First-principles data

| formula | space group | theory | oxidation potential vs. Na metal [V] | reduction potential vs. Na [V] | Qox (first step, Na extraction) [mAh/g] | Q_red (first step, Na uptake) [mAh/g] | width of the stable potential window against sodium [V] |
|---|---|---|---|---|---|---|---|
| GdNaCs2Br6 | #225 | r2SCAN+rVV10 | 3.65 | 0.59 | 29 | 87 | 3.07 |